With rigid-ion Morse (force field), we obtain for ZrSnSi2O8 (I-4) (+3% biaxial strain in the (001) plane, other dimensions held) a strain energy per atom of 34.83 meV per atom and a half-trace of the in-plane stress tensor (compression negative) of 17.23 GPa.